First-principles data

- LuNb2B4 (Immm): DFT (r2SCAN) surface energy of the lowest termination of the easiest face at the B-rich limit 1.07 J/m², work function of the lowest termination of the easiest face at the B-rich limit 3.36 eV
- Nb2B3 (Cmcm): DFT (r2SCAN) surface energy of the lowest termination of the easiest face at the B-rich limit 2.55 J/m², work function of the lowest termination of the easiest face at the B-rich limit 4.30 eV